DFT results

According to DFT (r2SCAN), Pd substituting for Au in delta-AuSn (P63/mmc) (1 in 16) has an energy of substitution of -0.77 eV.

At the SevenNet-0 (machine-learned potential) level, a zirconium-for-niobium substitution in niobium digermanide (P3212) (1/9 substitution) shows an energy of substitution of -0.60 eV.

According to r²SCAN+SOC, a gallium-for-zinc substitution (site 3 of 3) in Ba2PdZn4Ge3 (C222) (1/12 substitution) (remark: doubtful: it includes the strain energy of another functional's geometry) has an energy of substitution of -0.18 eV.

According to DFT-PBEsol, an antimony-for-germanium substitution in Fe13Ge3 (Pm-3m) (1/6 substitution) has an energy of substitution of 0.99 eV.

At the r²SCAN+SOC level, an indium-for-cadmium substitution in ordered Cd0.5Hg0.5S (I-42d) (1/8 substitution) (remark: doubtful: it includes the strain energy of another functional's geometry) shows an energy of substitution of 0.47 eV.

At the r²SCAN+rVV10 level, a copper-for-nickel substitution (site 3 of 3) in Pt4PdNi3Ge8 (Cm) (1/6 substitution) (remark: doubtful: it includes the strain energy of another functional's geometry) shows an energy of substitution of 0.96 eV.

At the r²SCAN+rVV10+SOC level, a niobium-for-copper substitution in Ba2CuO3 (Immm) (1/5 substitution) (remark: doubtful: it includes the strain energy of another functional's geometry) shows an energy of substitution of -3.36 eV.

According to PET-OMat-S (machine-learned potential), As substituting for Si (site 2 of 2) in BaSi2 (R-3m) (1 in 16) has an energy of substitution of -0.20 eV.

According to DFT-PBEsol, a lutetium-for-lanthanum substitution (next to 10 Ge and 2 Pt) in La2PtGe3 (Pmm2) (1/8 substitution) has an energy of substitution of 0.75 eV.

According to r²SCAN+SOC, a cadmium-for-calcium substitution in Ca2MgPd4Sb3 (P-4m2) (1/8 substitution) (remark: doubtful: it includes the strain energy of another functional's geometry) has an energy of substitution of 2.68 eV.

According to rev-vdW-DF2, a magnesium-for-tin substitution in paolovite (Pd2Sn) (1/8 substitution) (remark: doubtful: it includes the strain energy of another functional's geometry) has an energy of substitution of -0.72 eV.

According to vdW-DF-cx, a vanadium-for-molybdenum substitution in MoPt2Si3 (Pmc21) (1/4 substitution) (remark: doubtful: it includes the strain energy of another functional's geometry) has an energy of substitution of -0.03 eV.

At the hybrid DFT (HSE06) level, a lead-for-tin substitution in Na10SrSn12 (I-43m) (1/24 substitution) shows an energy of substitution of 0.07 eV.

According to revTPSS, W substituting for Sr in rock-salt SrO (Fm-3m) (1 in 16) (remark: doubtful: it includes the strain energy of another functional's geometry) has an energy of substitution of 7.01 eV.

At the PET-OMat-S (machine-learned potential) level, a copper-for-nickel substitution (6-fold site) in BaCaNi4Ge2 (P-6m2) (1/16 substitution) shows an energy of substitution of 0.26 eV.

According to DFT-PBEsol, an yttrium-for-zirconium substitution in Zr4PtGa (I422) (1/16 substitution) has an energy of substitution of 0.41 eV.

At the DFT-PBEsol level, a cadmium-for-aluminum substitution (site 1 of 3) in ordered Ga0.25Al0.75Sb (Cc) (1/12 substitution) shows an energy of substitution of 0.70 eV.

At the PET-OMat-S (machine-learned potential) level, a tin-for-indium substitution (site 2 of 2) in Y9In3N2 (P-3m1) (1/6 substitution) shows an energy of substitution of -0.46 eV.

According to WC, Au substituting for Ag (4-fold site) in CaAg5F8 (I-4) (1 in 10) (remark: doubtful: it includes the strain energy of another functional's geometry) has an energy of substitution of 1.23 eV.

According to optB88-vdW, a chromium-for-manganese substitution in manganese ditelluride (Cmcm) (1/8 substitution) (remark: doubtful: it includes the strain energy of another functional's geometry) has an energy of substitution of 0.21 eV.

According to DFT-PBEsol, an osmium-for-ruthenium substitution in Ru3Sn7 (Im-3m) (1/12 substitution) has an energy of substitution of 0.77 eV.

According to hybrid DFT (HSE06), an arsenic-for-phosphorus substitution in TaRhP (Pnma) (1/8 substitution) has an energy of substitution of 0.90 eV.

According to SevenNet-l3i5 (machine-learned potential), an iron-for-manganese substitution in YMnCrSi2 (I-4m2) (1/5 substitution) has an energy of substitution of -0.28 eV.

At the DFT-PBEsol level, a palladium-for-silver substitution in SrAu2Ag2 (I4/mmm) (1/10 substitution) shows an energy of substitution of -0.25 eV.

At the r²SCAN+rVV10 level, a vanadium-for-copper substitution in copper(I) nitride (Pm-3m) (1/24 substitution) (remark: doubtful: the run may have ended in a false, metastable or unconverged electronic or spin state) shows an energy of substitution of 0.06 eV.

At the r²SCAN+D3(BJ) level, a nitrogen-for-sulfur substitution (next to 3 Ta) in TaSn2S2Se4 (P3m1) (1/8 substitution) shows an energy of substitution of 0.69 eV.

According to mBEEF, a chlorine-for-fluorine substitution in potassium tetrafluoropalladate(II) (P4/mmm) (1/16 substitution) (remark: doubtful: it includes the strain energy of another functional's geometry) has an energy of substitution of 1.57 eV.

According to DFT (r2SCAN), a bromine-for-sulfur substitution in Sc4NS (C2/m) (1/6 substitution) has an energy of substitution of 2.61 eV.

At the DFT (LDA) level, an oxygen-for-carbon substitution (next to 3 Nb and 3 Ti) in TiNb3C2N2 (R3m) (1/8 substitution) (remark: doubtful: it includes the strain energy of another functional's geometry) shows an energy of substitution of -3.46 eV.

At the DFT-PBEsol level, F substituting for N in CuPN2 (I-42d) (1 in 16) shows an energy of substitution of 0.41 eV.

At the DFT-PBEsol level, a gallium-for-silicon substitution in ZrPdSi (Pnma) (1/8 substitution) shows an energy of substitution of 0.96 eV.

According to LAK, an aluminum-for-germanium substitution (site 5 of 5) in germanium carbide (P3m1) (1/15 substitution) (remark: doubtful: it includes the strain energy of another functional's geometry) has an energy of substitution of 0.03 eV.